crystal; case; method; remark; result
organosilicate glass (SiCOH) with 25% of its bridges as Si-CH2-Si (Si32C16O48H32 model); one CO2 molecule; PBE0-D3(BJ) on r²SCAN+rVV10 geometries; "not checked against measurements; the glass is a bond-switching model"; dissolution energy at the most favourable site (referenced to the free gas, negative for binding, 5-cell median) -0.40 eV
amorphous Si4O5N2; one NH3 molecule; rev-vdW-DF2 on r²SCAN+rVV10 geometries; "not checked against measurements; a learned potential made the glass"; dissolution energy at the most favourable site (referenced to the free gas, negative for binding, 5-cell median) -1.06 eV
hydrogenated amorphous silicon carbonitride (SiCN:H) with 21% H (modelled as Si46N32C26H28); one He atom; r²SCAN on r²SCAN+rVV10 geometries; "not checked against measurements; the glass is a bond-switching model"; dissolution energy at the most favourable site (referenced to the free gas, negative for binding, 5-cell median) 0.02 eV
organosilica glass (SiCOH) with equimolar CH3 and Si (model composition Si22C22O33H66); one CH4 molecule; r²SCAN+rVV10; "not checked against measurements; the glass is a bond-switching model"; "dissolution energy at the most favourable site (referenced to the free gas, negative for binding, 5-cell median) -0.24 eV; ZPE-corrected solution energy at the most stable site (relative to the free gas, negative if bound, median of 5 cells) -0.20 eV"
densified amorphous SiO2; one N2 molecule; r²SCAN on r²SCAN+rVV10 geometries; "not checked against measurements; the glass is a bond-switching model"; dissolution energy at the most favourable site (referenced to the free gas, negative for binding, 5-cell median) 0.27 eV
organosilicate glass (SiCOH) in porous form (methyl:Si = 2:3, cell formula Si27C18O45H54); one Xe atom; rev-vdW-DF2 on r²SCAN+rVV10 geometries; "not checked against measurements; the glass is a bond-switching model"; dissolution energy at the most favourable site (referenced to the free gas, negative for binding, 5-cell median) -0.26 eV
vitreous La2O3; one H2O molecule; PBE0-D3(BJ) on r²SCAN+rVV10 geometries; "not checked against measurements; a learned potential made the glass; for the intact gas, which may also react with the glass; in some cells a structure isn't fully relaxed, or the energy may include a settling of the glass"; dissolution energy at the most favourable site (referenced to the free gas, negative for binding, 4-cell median) -1.10 eV
Si28B6P4O75 glass (a borophosphosilicate with Si, B and P in the atomic proportions 14:3:2); one Kr atom; r²SCAN on r²SCAN+rVV10 geometries; "not checked against measurements; the glass is a bond-switching model"; dissolution energy at the most favourable site (referenced to the free gas, negative for binding, 5-cell median) 0.02 eV
organosilicate glass (SiCOH) with one methyl group to three Si (modelled as Si30C10O55H30); one NH3 molecule; rev-vdW-DF2 on r²SCAN+rVV10 geometries; "not checked against measurements; the glass is a bond-switching model"; dissolution energy at the most favourable site (referenced to the free gas, negative for binding, 5-cell median) -0.41 eV
vitreous Si3N4; one He atom; PBE0-D3(BJ) on r²SCAN+rVV10 geometries; "not checked against measurements; a learned potential made the glass"; dissolution energy at the most favourable site (referenced to the free gas, negative for binding, 5-cell median) 0.10 eV
vitreous ZrO2; one Kr atom; r²SCAN+rVV10; "not checked against measurements; a learned potential made the glass"; "dissolution energy at the most favourable site (referenced to the free gas, negative for binding, 5-cell median) 1.94 eV; ZPE-corrected solution energy at the most stable site (relative to the free gas, negative if bound, median of 5 cells) 1.97 eV"
H-containing amorphous SiBCN (8 at.% H, simulated as Si28B24N54C8H10); one CO2 molecule; r²SCAN on r²SCAN+rVV10 geometries; "not checked against measurements; the glass is a bond-switching model; for the intact gas, which may also react with the glass"; dissolution energy at the most favourable site (referenced to the free gas, negative for binding, 5-cell median) -0.20 eV
amorphous Si2N2O; one triplet O2 molecule; r²SCAN on r²SCAN+rVV10 geometries; "not checked against measurements; a learned potential made the glass; the search can miss sites where the gas takes an electron or reacts"; dissolution energy at the most favourable site (referenced to the free gas, negative for binding, 5-cell median) 0.29 eV
amorphous hydrogenated carbon (a-C:H) containing 36 at.% hydrogen (C96H54 model); one Cl2 molecule; r²SCAN+rVV10; "not checked against measurements; the glass is a bond-switching model; for the intact gas, which may also react with the glass"; "dissolution energy at the most favourable site (referenced to the free gas, negative for binding, 5-cell median) 1.57 eV; ZPE-corrected solution energy at the most stable site (relative to the free gas, negative if bound, median of 5 cells) 1.62 eV"
vitreous Al2SiO5; one H2 molecule; rev-vdW-DF2 on r²SCAN+rVV10 geometries; "not checked against measurements; a learned potential made the glass; in some cells counted from a lower form of the glass"; dissolution energy at the most favourable site (referenced to the free gas, negative for binding, 5-cell median) -0.02 eV
fluorinated silicate glass (SiOF) containing 7 at.% F (Si36F8O68 cell); one H2O molecule; rev-vdW-DF2 on r²SCAN+rVV10 geometries; "not checked against measurements; the glass is a bond-switching model"; dissolution energy at the most favourable site (referenced to the free gas, negative for binding, 5-cell median) -0.42 eV
vitreous InGaZnO4; one He atom; PBE0-D3(BJ) on r²SCAN+rVV10 geometries; "not checked against measurements; a learned potential made the glass"; dissolution energy at the most favourable site (referenced to the free gas, negative for binding, 5-cell median) 0.32 eV
hydrogenated amorphous silicon-carbon alloy (a-SiC:H) with 42 at.% H (model composition Si40C44H60); one Ar atom; PBE0-D3(BJ) on r²SCAN+rVV10 geometries; "not checked against measurements; the glass is a bond-switching model"; dissolution energy at the most favourable site (referenced to the free gas, negative for binding, 5-cell median) 0.05 eV
PSG with a 1:8 P:Si atomic ratio (modeled as Si32P4O74); one CH4 molecule; PBE0-D3(BJ) on r²SCAN+rVV10 geometries; "not checked against measurements; the glass is a bond-switching model"; dissolution energy at the most favourable site (referenced to the free gas, negative for binding, 5-cell median) -0.29 eV
amorphous SiOCN with 11% H (modelled as Si40O40N18C10H14); one H2 molecule; PBE0-D3(BJ) on r²SCAN+rVV10 geometries; "not checked against measurements; the glass is a bond-switching model"; dissolution energy at the most favourable site (referenced to the free gas, negative for binding, 5-cell median) -0.16 eV
vitreous Ga2O3; one H2O molecule; rev-vdW-DF2 on r²SCAN+rVV10 geometries; "not checked against measurements; a learned potential made the glass; for the intact gas, which may also react with the glass; in some cells a lower site may be missing"; dissolution energy at the most favourable site (referenced to the free gas, negative for binding, 5-cell median) -0.65 eV
hydrogenated amorphous Si network (H12Si108) in which 10% of the atoms are H; one CH4 molecule; PBE0-D3(BJ) on r²SCAN+rVV10 geometries; "not checked against measurements; a learned potential made the glass"; dissolution energy at the most favourable site (referenced to the free gas, negative for binding, 5-cell median) -0.06 eV
hydrogenated amorphous silicon nitride (a-SiN:H, 20 at.% H, Si44N62H26 supercell); one Kr atom; PBE0-D3(BJ) on r²SCAN+rVV10 geometries; "not checked against measurements; the glass is a bond-switching model"; dissolution energy at the most favourable site (referenced to the free gas, negative for binding, 5-cell median) 0.37 eV
sp²-hybridized amorphous BN; one He atom; rev-vdW-DF2 on r²SCAN+rVV10 geometries; "not checked against measurements; the glass is a bond-switching model"; dissolution energy at the most favourable site (referenced to the free gas, negative for binding, 5-cell median) -0.06 eV
vitreous GeS2; one He atom; r²SCAN on r²SCAN+rVV10 geometries; "not checked against measurements; a learned potential made the glass"; dissolution energy at the most favourable site (referenced to the free gas, negative for binding, 5-cell median) 0.01 eV
amorphous silicon oxycarbide with 9% C and no H (modelled as Si42C10O64); one NO molecule; r²SCAN+rVV10; "not checked against measurements; the glass is a bond-switching model; the search can miss sites where the gas takes an electron or reacts"; "dissolution energy at the most favourable site (referenced to the free gas, negative for binding, 5-cell median) -0.38 eV; ZPE-corrected solution energy at the most stable site (relative to the free gas, negative if bound, median of 5 cells) -0.35 eV"
vitreous HfO2; one N2 molecule; r²SCAN on r²SCAN+rVV10 geometries; "not checked against measurements; a learned potential made the glass; for the intact gas, which may also react with the glass"; dissolution energy at the most favourable site (referenced to the free gas, negative for binding, 5-cell median) 1.73 eV
amorphous SiCN:H dielectric whose H atomic fraction is 39% (represented by Si36N22C28H54); one H2 molecule; r²SCAN on r²SCAN+rVV10 geometries; "not checked against measurements; the glass is a bond-switching model"; dissolution energy at the most favourable site (referenced to the free gas, negative for binding, 5-cell median) -0.03 eV
BSG oxide with a 4:15 B-to-Si atomic ratio (simulation cell Si30B8O72); one H2 molecule; PBE0-D3(BJ) on r²SCAN+rVV10 geometries; "not checked against measurements; the glass is a bond-switching model"; dissolution energy at the most favourable site (referenced to the free gas, negative for binding, 5-cell median) -0.15 eV
amorphous AlN; one H2O molecule; r²SCAN+rVV10; "not checked against measurements; a learned potential made the glass; for the intact gas, which may also react with the glass"; "dissolution energy at the most favourable site (referenced to the free gas, negative for binding, 5-cell median) 0.69 eV; ZPE-corrected solution energy at the most stable site (relative to the free gas, negative if bound, median of 5 cells) 0.76 eV"
amorphous SiO_x (x = 1.5) in a supercell of composition Si44O66; one H2O molecule; r²SCAN on r²SCAN+rVV10 geometries; "not checked against measurements; the glass is a bond-switching model"; dissolution energy at the most favourable site (referenced to the free gas, negative for binding, 5-cell median) -0.46 eV
amorphous Si36O75H6 cell representing SiO2 with one OH per six silicon atoms; one HF molecule; rev-vdW-DF2 on r²SCAN+rVV10 geometries; "not checked against measurements; the glass is a bond-switching model"; dissolution energy at the most favourable site (referenced to the free gas, negative for binding, 5-cell median) -0.61 eV